First-principles data

## regular Si-Si bond with added H near the interface of SiO2 on Si0.75Ge0.25(001) strained to Si, at a depth of 1.6 Å in the Si0.75Ge0.25 from interface 1
r²SCAN results
remark: one site in one model; a metastable level in HSE06; its depth differs with its charge; the same calculation in HSE06 missed its lab check
thermodynamic charge transition level ε(+1/0) referenced to the Si0.75Ge0.25 valence band maximum: 0.40 eV
thermodynamic charge transition level ε(0/-1) referenced to the Si0.75Ge0.25 valence band maximum: 0.30 eV